According to PBEsol, Ti4W5 (P-3m1) (remark: without LO-TO splitting) has a top zone-centre optical mode of 251 cm-1.